Simulation summary

PBE0-D3(BJ)//ωB97X-D3(BJ) predicts that the gas-phase dissociative ionization e⁻ + HfCl3(OMe) → HfCl3 + OCH3⁺ (rearranged) + 2 e⁻ (remark: not checked against measurements) has a 0 K thermochemical threshold energy of 12.54 eV.

ωB97M-V//ωB97X-D3(BJ) predicts that the electron-induced dipolar dissociation of gaseous HfS2 into S⁻ and HfS⁺ (remark: not checked against measurements) has a 0 K thermochemical threshold energy of 10.04 eV.

B2GP-PLYP-D3(BJ)//ωB97X-D3(BJ) predicts that the gas-phase dissociative electron attachment e⁻ + LaMe2 → LaMe + CH3⁻ (remark: not checked against measurements) has a 0 K thermochemical threshold energy of 2.55 eV.

PBE0-D3(BJ)//ωB97X-D3(BJ) gives the gas-phase electron-impact dissociative ionization e + AlH2(OH2) → AlH(OH2)⁺ + H + 2e (remark: not checked against measurements) a 0 K thermochemical threshold energy of 9.05 eV.